DFT results

formula & symmetry & functional & remark & largest atomic magnetic moment [μ_B] & spontaneous magnetization [T] & magnitude of the spin polarisation of the Fermi-level density of states [%] & E(lowest non-FM order) − E(FM) [meV per magnetic atom] \\
\hline
Ni$_4$Mo$_{11}$N$_{16}$ (nickel molybdenum nitride) & P3m1 & r2SCAN & the magnetic order is undecided & 1.30 & 0.09 & 14 & -38 \\